Simulation summary

With DFT (PBE), we obtain for a (112̄0)-oriented surface of Al₂AsSb in P3m1, no. 156 (8.4 Å thick film) an ionisation energy of 5.14 eV.
With PBE+D3, we obtain for a freestanding sheet of TlGa₃Ge₄Te₄ in Cm, no. 8 (2L) (remark: doubtful) an ionisation energy of 4.23 eV.
With revTPSS, we obtain for a freestanding sheet of Sn₄Se₃S₅ (remark: doubtful) an ionisation energy of 6.38 eV.
With PW91, we obtain for a (112̄0)-oriented surface of CdHgS₂ in P3m1, no. 156 (8.3 Å thick film) an ionisation energy of 6.05 eV.